Calculations on a sheet of GeSe (-0.8% uniaxial strain in its plane, at right angles to a shortest lattice vector) with HSE06@PBE yield a calculated band gap of 2.9 eV.